{"formula": "Sc2 Si1", "sg": "P4/nmm", "xc": "DFT-r2SCAN", "interband contribution to ε_2 at 3 eV": 10, "interband contribution to ε_2 at 5 eV": 9.0}
{"formula": "As3 Cu4 Sn1 Sr2", "sg": "P-4m2", "xc": "DFT-r2SCAN", "interband contribution to ε_2 at 3 eV": 13, "interband contribution to ε_2 at 5 eV": 7.6}
{"formula": "Ga2 Si2 Sr1", "sg": "I4/mmm", "xc": "DFT-r2SCAN", "interband contribution to ε_2 at 0.5 eV": 13, "interband contribution to ε_2 at 0.75 eV": 6.6, "interband contribution to ε_2 at 1 eV": 9.0, "interband contribution to ε_2 at 1.25 eV": 21, "interband contribution to ε_2 at 1.5 eV": 21, "interband contribution to ε_2 at 2 eV": 20}
{"formula": "Cu4 Zn5 Zr2", "sg": "Fmmm", "xc": "DFT-r2SCAN", "interband contribution to ε_2 at 0.5 eV": 50, "interband contribution to ε_2 at 0.75 eV": 51, "interband contribution to ε_2 at 1 eV": 49, "interband contribution to ε_2 at 1.25 eV": 49, "interband contribution to ε_2 at 1.5 eV": 36, "interband contribution to ε_2 at 2 eV": 24}
{"formula": "In1 Pt4 Rh1", "sg": "C2/m", "xc": "DFT-r2SCAN", "interband contribution to ε_2 at 0.5 eV": 114, "interband contribution to ε_2 at 0.75 eV": 86, "interband contribution to ε_2 at 1 eV": 63, "interband contribution to ε_2 at 1.25 eV": 52, "interband contribution to ε_2 at 1.5 eV": 38, "interband contribution to ε_2 at 2 eV": 24}
{"formula": "In4 Ni1 Yb1", "sg": "Cmcm", "xc": "DFT-r2SCAN", "interband contribution to ε_2 at 3 eV": 14, "interband contribution to ε_2 at 5 eV": 5.5}
{"formula": "ScPd7P2", "sg": "I4/mmm", "xc": "DFT-r2SCAN", "interband contribution to ε_2 at 0.5 eV": 28, "interband contribution to ε_2 at 0.75 eV": 18, "interband contribution to ε_2 at 1 eV": 14, "interband contribution to ε_2 at 1.25 eV": 24, "interband contribution to ε_2 at 1.5 eV": 25, "interband contribution to ε_2 at 2 eV": 27}
{"formula": "Ir6 Ta7", "sg": "R-3m", "xc": "DFT-r2SCAN", "interband contribution to ε_2 at 0.5 eV": 106, "interband contribution to ε_2 at 0.75 eV": 75, "interband contribution to ε_2 at 1 eV": 43, "interband contribution to ε_2 at 1.25 eV": 32, "interband contribution to ε_2 at 1.5 eV": 30, "interband contribution to ε_2 at 2 eV": 26}
{"formula": "Au2 Mg1 Sn1 Sr1", "sg": "I-4m2", "xc": "DFT-r2SCAN", "interband contribution to ε_2 at 3 eV": 9.3, "interband contribution to ε_2 at 5 eV": 4.9}
{"formula": "Zr6AgC4", "sg": "Cmcm", "xc": "DFT-r2SCAN", "interband contribution to ε_2 at 0.5 eV": 61, "interband contribution to ε_2 at 0.75 eV": 43, "interband contribution to ε_2 at 1 eV": 32, "interband contribution to ε_2 at 1.25 eV": 22, "interband contribution to ε_2 at 1.5 eV": 14, "interband contribution to ε_2 at 2 eV": 13}
{"formula": "Pt1 Rh1 Ti1", "sg": "P63/mmc", "xc": "DFT-r2SCAN", "interband contribution to ε_2 at 0.5 eV": 61, "interband contribution to ε_2 at 0.75 eV": 33, "interband contribution to ε_2 at 1 eV": 26, "interband contribution to ε_2 at 1.25 eV": 20, "interband contribution to ε_2 at 1.5 eV": 27, "interband contribution to ε_2 at 2 eV": 35}
{"formula": "Ca2 In1 Pt4 Si3", "sg": "P-4m2", "xc": "DFT-r2SCAN", "interband contribution to ε_2 at 0.5 eV": 83, "interband contribution to ε_2 at 0.75 eV": 60, "interband contribution to ε_2 at 1 eV": 44, "interband contribution to ε_2 at 1.25 eV": 25, "interband contribution to ε_2 at 1.5 eV": 17, "interband contribution to ε_2 at 2 eV": 13}
{"formula": "Ga1 La2 Ni3 Sn4", "sg": "P-4m2", "xc": "DFT-r2SCAN", "interband contribution to ε_2 at 0.5 eV": 48, "interband contribution to ε_2 at 0.75 eV": 31, "interband contribution to ε_2 at 1 eV": 24, "interband contribution to ε_2 at 1.25 eV": 21, "interband contribution to ε_2 at 1.5 eV": 20, "interband contribution to ε_2 at 2 eV": 16}
{"formula": "Co3 La2 P4 Ru1", "sg": "P-4m2", "xc": "DFT-r2SCAN", "interband contribution to ε_2 at 3 eV": 12, "interband contribution to ε_2 at 5 eV": 9.8}
{"formula": "V13 W3", "sg": "Amm2", "xc": "DFT-r2SCAN", "interband contribution to ε_2 at 3 eV": 20, "interband contribution to ε_2 at 5 eV": 12}
{"formula": "Zr6C2O3N", "sg": "C2/m", "xc": "DFT-r2SCAN", "interband contribution to ε_2 at 3 eV": 4.4, "interband contribution to ε_2 at 5 eV": 2.9}